Computed values

When C<sub>9</sub>H<sub>5</sub>N [P-1, No. 2] (+1.5% biaxial strain in the (001) plane) is calculated with HLE16 (remark: doubtful), the hole mass (harmonic mean over directions) is 4.388 m_e.